Simulation summary

| Compound | Space group | Case | Method | Remark | Result | experimental value |
|---|---|---|---|---|---|---|
| Sn3Ge2Si | Cm | (010) surface, 4.3 Å film, hydrogen-capped | PBEsol | - | EA 3.25 eV | - |
| Co2Cu2Al | R-3m | (10-11) surface plane, film 6.6 angstroms in thickness | PBEsol | - | vacuum work function 4.42 eV | - |
| Rb2PbO3 | Pnma | - | HSE06 | - | calculated min. direct gap 2.776 eV | - |
| ordered InP0.4Sb0.6 | Cm | lead replacing indium (site 3 of 5), 1-in-15 replacement | HSE06 | - | calculated occupied-unoccupied gap 0.000 eV | - |
| Hf4TiCN4 | I4/m | As substituting for N, 1 in 16 | WC | - | N(E) within ~0.4 eV of EF 0.321 states/eV per atom | - |
| Mg5MnS6 | C2/m | selenium replacing sulfur (site 1 of 2), 4.17% Se-doped | HSE06 | - | unit-cell parameter a 6.381 Å; cell length b 11.05 Å; c-axis length 6.381 Å; average bond length at the dopant site (6 nearest neighbors) 2.666 Å; relative variation of the volume per atom 0.672 % | - |
| Ti4Co7Ge6 | Im-3m | vanadium replacing germanium, 1-in-12 replacement | optPBE-vdW | doubtful: it includes the strain energy of another functional's geometry | energy of substitution 0.93 eV | - |
| SrVO3 | P2_1/m | - | r²SCAN | - | unit-cell parameter a 5.835 Å; cell length b 4.002 Å; c-axis length 6.917 Å | - |
| KTcCl3 | Cc | sulfur replacing chlorine (site 1 of 6), 1-in-24 replacement | PBEsol | - | energy of substitution 0.71 eV | - |
| Ti3Nb3Al10 | Cmmm | - | rMS-RPBEl | - | N(E) within ~0.4 eV of EF 0.515 states/eV per atom | - |
| FeSi2 | P4/mmm | (110) surface, 9.5 Å film | HSE06 | doubtful: it includes the strain energy of another functional's geometry | surface energy σ 2.11 J/m2 | - |
| GaAlBN3 | Cmc21 | neutral N interstitial, 24-atom cell, from the pure elements | PET-OMat-S+D3(BJ) (machine-learned potential) | - | ΔEf 2.25 eV | - |
| ZrNiSi2 | Cmcm | (001) surface plane, film 9.6 angstroms in thickness | BEEF-vdW | - | N(E) within ~0.2 eV of EF 0.441 states/eV per atom | - |
| La2Au6Al | P-3m1 | (11-20) surface plane, film 12.5 angstroms in thickness | WC | doubtful: it includes the strain energy of another functional's geometry | surface energy σ 1.22 J/m2 | - |
| Ni5Ge2 | Cccm | - | mBEEF | - | N(E) within ~0.4 eV of EF 0.681 states/eV per atom | - |
| TaMo7 | P4/mmm | neutral C interstitial, 32-atom cell | PBEsol | - | N(E) within ~0.4 eV of EF 0.597 states/eV per atom | - |
| BaVS2O8 | R-3 | neutral sulfur vacancy, 36-atom supercell | HSE06 | - | mean outward relaxation of the nearest neighbours around the defect 0.364 Å; maximum change in position of a host atom 0.602 Å | - |
| Au3Cu2 | C2/m | (001) surface plane, film 13.4 angstroms in thickness | EAM (force field) | - | surface energy σ 1.71 J/m2 | Cu0.4Au0.6 (alloy): mean surface energy 0.91 J/m² (1123 K) |
| La5GdPtMg2 | Amm2 | - | r²SCAN+SOC | - | net magnetization 0.94 μB per atom | - |
| SrAg2In5 | Immm | - | PBEsol | - | cell volume per atom 24.5 Å³/atom | - |
| Cr2AlC (chromium aluminum carbide) | R3m | (11-20) surface plane, film 4.2 angstroms in thickness | r²SCAN | - | net magnetization 0.51 μB per atom | - |
| Sc4Pt3Ag | R-3m | neutral platinum vacancy (14-fold site), 32 atoms per supercell, pure elements as reference | r²SCAN+SOC | doubtful: it includes the strain energy of another functional's geometry | ΔEf 2.76 eV | - |
| Ag2CuAl2 | Imm2 | - | PBEsol | - | N(E) within ~0.2 eV of EF 0.297 states/eV per atom; isotropic shear modulus μ (Hill approximation) 34.88 GPa; E_Hill 95.01 GPa; Poisson's ratio from the Hill-averaged bulk and shear moduli 0.362; longitudinal sound velocity vl (polycrystalline) 4.694 km/s; transverse sound velocity vt of the polycrystalline aggregate 2.183 km/s | - |
| Cs2K2HgSb2 | R-3m | (11-20) surface, 15.2 Å film | LDA | - | EA 1.95 eV | - |